Cd3SSeTe (space group P6_3mc), P_{S} defect, 1 in 6 by HSE06 → calculated highest occupied to lowest unoccupied eigenvalue gap 0.000 eV
4H-stannic sulfide (space group P63mc, No. 186), substitutional erbium on the tin site, 1 out of 8 by HSE06 → calculated highest occupied to lowest unoccupied eigenvalue gap 0.000 eV, max. atomic spin moment m_s 2.994 μB
Pb7SeTe6 (space group I4/mmm), neutral Te-on-Pb antisite (site 2 of 4), 28-atom cell by PBEsol → calculated highest occupied to lowest unoccupied eigenvalue gap 0.000 eV
In4GaP3Sb2 (space group I-4m2), neutral V_{P} defect (next to 2 Ga and 2 In), 30-atom cell by PBEsol → calculated highest occupied to lowest unoccupied eigenvalue gap 0.000 eV
SnGe5Te6 (space group Pm), Al_{Ge} defect (site 3 of 3), 1 in 10 by r2SCAN → calculated highest occupied to lowest unoccupied eigenvalue gap 0.000 eV
GaBAs2 (space group P3m1), Cd_{Ga} defect, 1 in 9 by r2SCAN → calculated highest occupied to lowest unoccupied eigenvalue gap 0.000 eV
kesterite-type copper zinc tin selenide, Hf_{Sn} defect, 1 in 4 by LDA → calculated highest occupied to lowest unoccupied eigenvalue gap 0.000 eV
WMoS2Te2 (space group Pm), P_{Te} defect (site 2 of 4), 1 in 8 by r2SCAN+rVV10 → calculated highest occupied to lowest unoccupied eigenvalue gap 0.000 eV
W9TlSi17 (space group C2) by SCAN+rVV10 → calculated highest occupied to lowest unoccupied eigenvalue gap 0.000 eV
wurtz-stannite MgCu2SiS4, W_{Cu} defect, 1 in 8 by RS-DDH → calculated highest occupied to lowest unoccupied eigenvalue gap 1.260 eV, net magnetic moment of the simulation cell (spin only) 1 μB, max. atomic spin moment m_s 0.544 μB
Ca2In4O7N (space group P1), far pair by HSE06 → calculated highest occupied to lowest unoccupied eigenvalue gap 1.632 eV, net magnetic moment of the simulation cell (spin only) 2 μB, max. atomic spin moment m_s 0.700 μB
InSiTe3 (space group P-31m), Re_{Si} defect, 16.7% Re by HSE06 (remark: doubtful: the k-mesh, or the interpolation on it, may be too coarse) → calculated highest occupied to lowest unoccupied eigenvalue gap 0.183 eV